At the dielectric-dependent range-separated hybrid r2SCAN level, sulfur vacancy in free-standing single-layer GaS (remark: such values missed their lab check) shows a transition level above valence band (-1/-2) of 3.88 eV, a transition level below conduction band (-1/-2) of 0.41 eV and a transition level relative to the vacuum level (-1/-2) of -3.45 eV.

At the LAK on r2SCAN geometries level, an O atom (bonded to 2 Ga and 1 Zn; 2.62 Å from the defect) at interstitial H (charge -1; as H on metal; nearest metals Zn at 1.6 Å, Ga at 2.4 Å, Ga at 2.6 Å, Zn at 3.3 Å and Zn at 3.4 Å) in a-InGaZnO4 cooled at a rate of 270 × 10¹² K/s (remark: such values missed their lab check; a learned potential made the glass; usually not the lowest form at this charge; includes a lasting rearrangement of the glass) shows a quadrupole coupling C_Q of ¹⁷O of 4.97 MHz.

According to RPBE + defect scattering theory, P on Si's site in NiSi (Pnma) (remark: not checked against measurements) has a residual resistivity in the dilute limit (averaged over directions) of 2.56 μΩ cm per at.%.

At the r2SCAN ΔSCF on r2SCAN+rVV10 geometries level, a C atom (in C5H13O2Si; bonded to 2 H and 2 C) of the adsorbed product of the step Si-H* + Si(nPr)(OMe)3 → Si-Si(nPr)(OMe)2* + MeOH on 2×1-reconstructed Si(100) slab with both atoms of every dimer singly H-terminated (θ = 0.85 nm⁻²) (remark: not checked against measurements; the product may have lower forms) shows a core-level C 1s binding-energy shift (relative to C bonded to 2 H and 2 C in gaseous Si(nPr)(OMe)3) of -1.03 eV, an initial-state part of the C 1s shift (relative to C bonded to 2 H and 2 C in gaseous Si(nPr)(OMe)3) of 0.38 eV and a final-state (screening) part of the C 1s shift (relative to C bonded to 2 H and 2 C in gaseous Si(nPr)(OMe)3) of -1.41 eV.

According to r²SCAN, a Ga atom (bonded to 4 O; 3.98 Å from the defect) at an O vacancy (charge 0; the missing O was bonded to 1 Ga and 2 Zn; nearest metals Ga at 1.5 Å, Zn at 1.6 Å, Zn at 2.0 Å, Ga at 3.1 Å and Zn at 3.6 Å) in amorphous Ga-Zn oxide (Ga:Zn = 1:2) (remark: such values missed their lab check; a learned potential made the glass; the sign means little, as η is near 1) has a quadrupole coupling C_Q of ⁷¹Ga of -19.9 MHz and a field-gradient asymmetry η of 0.91.

At the HSE06 level, interstitial H in a stack of monoclinic HfO2(010) between W(110) electrodes (2.0 Å from the electrode's outer plane at interface 1, 9.4×10¹³ per cm²) (remark: one site in one model; not checked against measurements) shows a formation energy at the electrode's Fermi level (against H2 molecules) of -0.92 eV.

At the r2SCAN+rVV10 level, benzotriazole adsorbed on bare Ir(111) (coverage 0.98 per nm², intact) shows a net Bader charge on the adsorbate of -0.44 e and a work function change on adsorption of -1.18 eV.

According to PBE0-D3(BJ)//ωB97X-D3(BJ), the gas-phase dissociative ionization e⁻ + FeI(CO) → FeI + CO⁺ + 2 e⁻ (remark: not checked against measurements; a ground state's spin is unsure) has a thermochemical threshold energy at 0 K of 15.80 eV.